First-principles data

We ran r²SCAN on r²SCAN+rVV10 geometries on an N atom (bonded to 2 C and Zr, and to Si of the surface; one of 2 alike) of intact adsorbed Zr(NMe2)4 on bare NiSi(010), in the setting Pnma, whose b is the shortest axis (coverage 0.44 per nm²) (remark: the thin slab distorts; the surface is metastable, as it has a lower form; partly dissociated, with a bond stretched by over 18%) and found that its Bader effective charge of nitrogen in the ground state is -1.53 e, its Bader charge of N with the core hole (hole charge included) is -1.34 e and its adsorbate's uptake of Bader electrons in response to core ionisation (overstates the charge transfer) is 0.45.
When C diffusion along the coincidence interface of Cu(111) with C-terminated 3C-SiC(-1-1-1) (matched at 13:9 surface cells, rotated by 13.9°, SiC strained by -1.4% and -1.4%) is calculated with r²SCAN (remark: this method missed its lab check; an idealized interface), the interstitial C E_m ∥ [-101] is 1.19 eV and the interstitial C E_m ∥ [1-21] is 1.19 eV.
We ran DD-PBE0 on interstitial H in amorphous In2O3 (in cells of 150 atoms) (Δμ = 0 relative to ½H2, E_F = CBM, sample 4 with 150 atoms) (remark: a learned potential made the glass; not checked against measurements) and found that its formation energy at the most stable site in charge state +1 is -1.49 eV and its formation energy of the charge -1 defect at its most stable site, with only hydrides counted in the -1 state is 1.13 eV.
When a Hf atom (bonded to 4 Cl, and to O and N of the surface) of intact adsorbed HfCl4 on aminated m-HfO2(001) surface with bridging NH2 and bridging OH coverages of 3.8 and 3.8 nm⁻², respectively (surface concentration Γ = 0.95 nm⁻²) is calculated with HSE06 ΔSCF on r²SCAN+rVV10 geometries (remark: not checked against measurements; the surface is metastable, as it has a lower form; less sure for a transition metal in a compound), the Hf 4f7/2 core-level shift with respect to Hf bound to 4 Cl atoms in gaseous HfCl4 is -2.66 eV.
We ran LAK on r²SCAN geometries on an O atom (bonded to 3 Ga and 1 Zn; 3.38 Å from the defect) at an O vacancy (charge +2; the missing O was bonded to 2 Ga and 1 Zn; nearest metals Ga at 1.8 Å, Zn at 2.4 Å, Ga at 2.5 Å, Ga at 3.2 Å and Ga at 3.5 Å) in amorphous Ga-Zn-O with Ga:Zn = 5:1 (remark: such values missed their lab check; a learned potential made the glass) and found that its C_Q(¹⁷O) is -2.93 MHz.
When an O atom (bonded to 1 In and 2 Ga; 1.81 Å from the defect) at an O vacancy (charge 0; the missing O was bonded to 3 Ga; nearest metals Ga at 2.2 Å, Ga at 2.3 Å, Ga at 2.3 Å, Zn at 2.8 Å and Ga at 3.1 Å) in non-crystalline In–Ga–Zn oxide with [In]:[Ga]:[Zn] = 1:4:1 is calculated with LAK on r²SCAN geometries (remark: such values missed their lab check; a learned potential made the glass; includes a lasting rearrangement of the glass; the sign means little, as η is near 1), the C_Q(¹⁷O) is -4.29 MHz.
When the band of the As-H stretch of AsH2 bonded to Ge (one mode per cell) at the reacting site after the step AsH3(g) → AsH2* + H* (at two bonded surface atoms (bare Ge and bare Ge)) on Si(110) slab with H atoms on the remaining surface sites (1.3 nm² per periodic cell) is calculated with PBEsol (remark: the product may have lower forms), the average length of the bonds undergoing the stretching vibration is 1.529 Å.
When an ordered monolayer of the phosphonic acid C11H26NO3P (R-PO(OH)2 → RPO3H* + ½ H2, R = 11-aminoundecyl) on bare Rh(111) surface (Γ = 4.02 molecules nm⁻², 1/cell) is calculated with BEEF-vdW on rev-vdW-DF2 geometries (remark: not checked against measurements), the average reaction energy per adsorbate (uncoated surface and gas as reference, negative = favourable) is -1.60 eV and the φ (uncoated substrate) is 5.37 eV.